HSE predicts that the (11-20) facet of Rh2Zn4GeSi in P-6m2 (10.2 Å film) has a work function Φ of 4.73 eV.

MS0 gives the (100) surface of BaAuSn in Imm2 (9.9 Å film) a work function Φ of 2.99 eV.

HSE gives the (100) facet of Ti2Mo3Si3 in Ibam (9.6 Å film) a work function Φ of 3.96 eV.

GGA-PBEsol gives the (010) facet of Ru3Pt2Ni in Cm (8.1 Å film) a work function Φ of 4.90 eV.

r²SCAN predicts that the (100) facet of D022 niobium trialuminide (9.6 Å film) has a work function Φ of 4.39 eV.

r²SCAN+D3(BJ)+SOC predicts that the (110) surface of NbRu3Ge2 in P4/mmm (8.5 Å film) has a work function Φ of 4.47 eV.

r²SCAN gives the (110) surface of ScPtGaAl in Cmc21 (11.5 Å film) a work function Φ of 3.38 eV.

LDA predicts that the (100) facet of Pt2Au2Cu3 in P-1 (8.1 Å film) has a work function Φ of 5.37 eV.